First-principles data

According to rigid-ion Morse (force field), orthorhombic ordered Sr0.5Ca0.5TiO3 (Cmmm) (+1% biaxial strain in the (001) plane) has a total energy per atom referenced to zero strain of 1.801 meV atom⁻¹ and a half-trace of the in-plane stress tensor (compression negative) of 2.469 GPa. According to MACE-MPA-0 (machine-learned potential), rhombohedral ordered Si0.5Ge0.25Sn0.25 (R3m) (-3.6% biaxial strain in the (0001) plane) has a total energy per atom referenced to zero strain of 26.00 meV atom⁻¹ and a half-trace of the in-plane stress tensor (compression negative) of -4.779 GPa. At the PET-OMat-S (machine-learned potential) level, a 2D form of Sb2Te3 (-0.8% uniaxial strain along a shortest lattice vector) shows a total energy per atom referenced to zero strain of 0.248 meV atom⁻¹ and a uniaxial stress as force per unit width (positive for tension) of -0.333 N/m. According to MACE-MPA-0 (machine-learned potential), rock-salt AgF (Fm-3m) (+0.5% biaxial strain in the (110) plane) has a total energy per atom referenced to zero strain of 0.000 meV atom⁻¹ and a half-trace of the in-plane stress tensor (compression negative) of 0.001 GPa. According to PBEsol, orthorhombic TiO2 (Pnma) (+0.75% shear strain between [100] and [001]) has a total energy per atom referenced to zero strain of 0.055 meV atom⁻¹ and a shear stress τ of 0.176 GPa. At the PET-MAD-S 1.6 (machine-learned potential) level, hexagonal ScN (P6_3/mmc) (+3.38% shear strain between [0001] and [1-100]) shows a total energy per atom referenced to zero strain of 6.783 meV atom⁻¹ and a shear stress τ of 4.748 GPa. At the PET-OMat-S (machine-learned potential) level, tetragonal Co9PtNi2 (P4/mmm) (+4.5% biaxial strain in the (001) plane, other dimensions held) shows a total energy per atom referenced to zero strain of 52.83 meV atom⁻¹ and a half-trace of the in-plane stress tensor (compression negative) of 15.38 GPa. At the GFN1-xTB (tight binding) level, monoclinic ordered Ga1.5Al0.5O3 (Cm) (-1.5% biaxial strain in the (001) plane) shows a total energy per atom referenced to zero strain of 4.064 meV atom⁻¹ and a half-trace of the in-plane stress tensor (compression negative) of -4.002 GPa. According to PET-MAD-S 1.6 (machine-learned potential), triclinic RbCdGeAs2 (P-1) (-3.6% uniaxial strain along [100], other dimensions held) has a total energy per atom referenced to zero strain of 4.482 meV atom⁻¹ and an applied uniaxial stress (σ > 0 for tension) of -1.467 GPa. According to PBE, tetragonal WN (I4/mmm) (+2.4% biaxial strain in the (001) plane) (remark: doubtful) has a total energy per atom referenced to zero strain of 28.95 meV atom⁻¹. According to PET-OMat-S (machine-learned potential), tetragonal Mg4CuO5 (I4/mmm) (+1% biaxial strain in the (001) plane) has a total energy per atom referenced to zero strain of 1.436 meV atom⁻¹ and a half-trace of the in-plane stress tensor (compression negative) of 2.360 GPa. At the MACE-MPA-0 (machine-learned potential) level, tetragonal HgZnSiSe2S2 (P-4) (+1.5% biaxial strain in the (110) plane) shows a total energy per atom referenced to zero strain of 2.348 meV atom⁻¹ and a half-trace of the in-plane stress tensor (compression negative) of 0.993 GPa. At the MACE-MPA-0 (machine-learned potential) level, tetragonal WCrO6 (P4/mmm) (-3% biaxial strain in the (001) plane, other dimensions held) shows a total energy per atom referenced to zero strain of 31.60 meV atom⁻¹ and a half-trace of the in-plane stress tensor (compression negative) of -14.45 GPa. According to PET-OMat-S (machine-learned potential), tetragonal Hf2TiN3 (I4/mmm) (+3% shear strain between [110] and [001]) has a total energy per atom referenced to zero strain of 3.584 meV atom⁻¹ and a shear stress τ of 3.438 GPa. According to PBE, Pb3SSe2 (Immm) (+2.4% biaxial strain in the (001) plane, other dimensions held) has a total energy per atom referenced to zero strain of 11.23 meV atom⁻¹ and a half-trace of the in-plane stress tensor (compression negative) of 2.438 GPa. At the PET-OMAD-S (machine-learned potential) level, cubic RbAlO2 (Fd-3m) (+1.6% biaxial strain in the (001) plane) shows a total energy per atom referenced to zero strain of 2.051 meV atom⁻¹ and a half-trace of the in-plane stress tensor (compression negative) of 1.248 GPa. According to PET-MAD-S 1.6 (machine-learned potential), In3GaP4 (Cm) (+0.5% biaxial strain in the (100) plane) has a total energy per atom referenced to zero strain of 0.598 meV atom⁻¹ and a half-trace of the in-plane stress tensor (compression negative) of 0.756 GPa. At the PBE+D3(BJ) level, stibnite-type Bi2S3 (+1.2% biaxial strain in the (001) plane) shows a total energy per atom referenced to zero strain of 1.511 meV atom⁻¹ and a half-trace of the in-plane stress tensor (compression negative) of 0.933 GPa. According to PBEsol+U, LuZn3PAs2 (P-6m2) (+1% uniaxial strain along [0001]) has a total energy per atom referenced to zero strain of 1.203 meV atom⁻¹ and an applied uniaxial stress (σ > 0 for tension) of 1.626 GPa. At the PBE+D3 level, BiSbSeTe2 (C2/m) (+3% biaxial strain in the (100) plane) shows a total energy per atom referenced to zero strain of 12.91 meV atom⁻¹ and a half-trace of the in-plane stress tensor (compression negative) of 2.030 GPa. At the SevenNet-l3i5 (machine-learned potential) level, tetragonal Ni9Sn2Sb (I4/mmm) (-3% uniaxial strain along [100]) shows a total energy per atom referenced to zero strain of 3.640 meV atom⁻¹ and an applied uniaxial stress (σ > 0 for tension) of -2.885 GPa. According to rev-vdW-DF2, trigonal Sc2Ge2Te5 (P-3m1) (-3.6% uniaxial strain along [0001], other dimensions held) has a total energy per atom referenced to zero strain of 7.529 meV atom⁻¹ and an applied uniaxial stress (σ > 0 for tension) of -2.463 GPa. At the GFN1-xTB (tight binding) level, monoclinic ordered WSe1.75Te0.25 (Pm) (-1.6% biaxial strain in the (001) plane) (remark: doubtful: it relaxed to a cell whose proportions differ from the given one's by over 8%) shows a total energy per atom referenced to zero strain of 5.996 meV atom⁻¹ and a half-trace of the in-plane stress tensor (compression negative) of -3.268 GPa. At the SevenNet-l3i5 (machine-learned potential) level, NdCd (Pm-3m) (+2% biaxial strain in the (110) plane) shows a total energy per atom referenced to zero strain of 5.574 meV atom⁻¹ and a half-trace of the in-plane stress tensor (compression negative) of 1.492 GPa. At the PBEsol level, monoclinic Ge2HfN4 (Cc) (+1.5% biaxial strain in the (100) plane, other dimensions held) shows a total energy per atom referenced to zero strain of 6.814 meV atom⁻¹ and a half-trace of the in-plane stress tensor (compression negative) of 6.026 GPa. According to SevenNet-l3i5 (machine-learned potential), tetragonal SrMg2N2 (P4mm) (-1.5% uniaxial strain along [100]) has a total energy per atom referenced to zero strain of 1.679 meV atom⁻¹ and an applied uniaxial stress (σ > 0 for tension) of -2.143 GPa. At the PBE level, monoclinic ordered FeGa1.5Al1.5 (P2/m) (+1.5% biaxial strain in the (001) plane) shows a total energy per atom referenced to zero strain of 4.242 meV atom⁻¹ and a half-trace of the in-plane stress tensor (compression negative) of 2.811 GPa. According to EAM (force field), hcp Ag (-1.5% biaxial strain in the (11-20) plane) has a total energy per atom referenced to zero strain of 3.554 meV atom⁻¹ and a half-trace of the in-plane stress tensor (compression negative) of -2.153 GPa. According to LDA, orthorhombic OsSb2 (Pnnm) (+2% uniaxial strain along [100]) has a total energy per atom referenced to zero strain of 5.519 meV atom⁻¹ and an applied uniaxial stress (σ > 0 for tension) of 4.430 GPa. According to PBE, trigonal ScInGaN3 (P3m1) (+0.75% uniaxial strain along [1-100]) has a total energy per atom referenced to zero strain of 0.374 meV atom⁻¹ and an applied uniaxial stress (σ > 0 for tension) of 1.231 GPa. According to PBEsol, monoclinic TiGeSiO6 (P2) (-2% uniaxial strain along [010]) has a total energy per atom referenced to zero strain of 1.258 meV atom⁻¹ and an applied uniaxial stress (σ > 0 for tension) of -1.157 GPa. According to PET-OMat-S (machine-learned potential), La3Ta2N3O4 (I-4m2) (-2.25% uniaxial strain along [110], other dimensions held) has a total energy per atom referenced to zero strain of 5.941 meV atom⁻¹ and an applied uniaxial stress (σ > 0 for tension) of -6.066 GPa.